First-principles data

Compound  Symmetry  Case  Functional  Remark  Result
orthorhombic LaSeO  Cmce, no. 64  on the lattice of LaSO  r2SCAN  -  median ħω of optical transitions 5.854 eV
trigonal RbNiO₆I  P312, no. 149  at 6 GPa  PBEsol  doubtful: two programs disagree under PBEsol  median ħω of optical transitions 3.771 eV
AuCl3  P21/c  +2.25% biaxial strain in the (001) plane, other dimensions held  r2SCAN+D3(BJ)  -  median ħω of optical transitions 4.665 eV
Sr2CrTaO6  P4/mcc  -  evGW0@r2SCAN  not the ground state  median ħω of optical transitions 9.383 eV
orthorhombic barium lead oxide Ba₃PbO₄  Amm2, no. 38  -  PBEsol  -  median ħω of optical transitions 6.018 eV
orthorhombic ordered Cd₀.₇₅Hg₀.₂₅S  Amm2, no. 38  +0.75% biaxial strain in the (010) plane  v2-sregTM  -  median ħω of optical transitions 5.133 eV
SnZn6S7  R3m  -  PBEsol  -  median ħω of optical transitions 5.306 eV
tetragonal Ba₂AgLiTe₂F₂  P-4m2, no. 115  -  G0W0+BSE  -  median ħω of optical transitions 6.090 eV
tetragonal RbNaPo  P4/nmm, no. 129  -  Hartree-Fock  -  median ħω of optical transitions 10.39 eV
trigonal barium zinc arsenide BaZn₂As₂  P-3m1, no. 164  -  r2SCAN  -  median ħω of optical transitions 3.564 eV
tetragonal silver aluminum diselenide  P-4m2, no. 115  -  r2SCAN  -  median ħω of optical transitions 5.892 eV
trigonal potassium silver platinum fluoride KAgPtF₆  P312, no. 149  +2% biaxial strain in the (0001) plane, other dimensions held  PBEsol  -  median ħω of optical transitions 6.854 eV; strain energy per atom 2.437 meV/atom; mean biaxial stress (tension positive) 1.651 GPa
cadmium germanium diphosphide chalcopyrite  -  +1.6% biaxial strain in the (110) plane  r2SCAN  -  median ħω of optical transitions 3.955 eV; strain energy per atom 4.969 meV/atom; mean biaxial stress (tension positive) 2.247 GPa
monoclinic NaZrPO₅  C2/c, no. 15  -  PBEsol  -  median ħω of optical transitions 9.424 eV
tetragonal ordered FrNa₀.₅Li₀.₅Se  P-4m2, no. 115  -3% uniaxial strain along [100]  r2SCAN  -  median ħω of optical transitions 5.985 eV; strain energy per atom 2.792 meV/atom; stress along the uniaxial loading direction (positive for tension) -0.860 GPa
orthorhombic HgBrI  Cmc2₁, no. 36  at 4 GPa  SG4  -  median ħω of optical transitions 4.499 eV
orthorhombic IrAsS  Pmn2₁, no. 31  -  HSE06+BSE  -  median ħω of optical transitions 4.528 eV
rhombohedral KNaLiCu₃P₂  R3m, no. 160  -  r2SCAN  -  median ħω of optical transitions 2.385 eV
monoclinic calcium hafnium platinum oxide Ca₄HfPtO₈  P2/m, no. 10  -3% biaxial strain in the (010) plane  r2SCAN  -  median ħω of optical transitions 8.287 eV; strain energy per atom 21.62 meV/atom; mean biaxial stress (tension positive) -8.967 GPa
ilmenite-type zinc tin trioxide  R-3, no. 148  +1.5% shear strain between [11-20] and [0001]  r2SCAN  -  median ħω of optical transitions 9.110 eV; strain energy per atom 0.262 meV/atom; shear stress σs 0.470 GPa
cubic perovskite potassium niobium oxide  -  +1% uniaxial strain along [001]  rSCAN  -  median ħω of optical transitions 5.519 eV
monoclinic calcium niobium vanadium oxide CaNbVO₆  Cm, no. 8  +1.5% shear strain between [010] and [100]  r2SCAN  -  median ħω of optical transitions 6.650 eV; strain energy per atom 0.487 meV/atom; shear stress σs 0.788 GPa
tetragonal cadmium orthogermanate  I4/mmm, no. 139  -  LDA  -  median ħω of optical transitions 7.112 eV
orthorhombic tantalum rhenium telluride TaReTe₄  Pmmn, no. 59  -  rev-vdW-DF2  -  median ħω of optical transitions 2.974 eV
monoclinic lead sulfide PbS₃  P2₁/m, no. 11  at 1.5 GPa  r2SCAN+rVV10  -  median ħω of optical transitions 2.042 eV
CsTaSb2O8  C2/m  -  LAK  -  median ħω of optical transitions 8.428 eV
trigonal In₂AlP₂As  P3m1, no. 156  -  LAK  -  median ħω of optical transitions 4.920 eV
trigonal ordered In₀.₂₅Al₀.₇₅Sb₀.₆₂₅As₀.₃₇₅  P3m1, no. 156  -1.5% biaxial strain in the (0001) plane  r2SCAN  -  median ħω of optical transitions 4.078 eV; strain energy per atom 5.255 meV/atom; mean biaxial stress (tension positive) -2.022 GPa
tetragonal strontium metatantalate  P4/mmm, no. 123  -  PBEsol  -  median ħω of optical transitions 6.255 eV
trigonal HfPtS₃Te  P3m1, no. 156  +4.5% uniaxial strain along [0001], other dimensions held  TPSS  -  median ħω of optical transitions 2.826 eV
orthorhombic Hg₃PbS₂Se₂  Cmm2, no. 35  -  PBEsol  -  median ħω of optical transitions 3.236 eV
CrSi2  Fddd  -  mBJ  -  median ħω of optical transitions 2.477 eV